* monoclinic Li₃PS₂Se₂ [P2₁]: PBE0@PBE calculated bandgap energy 3.50 eV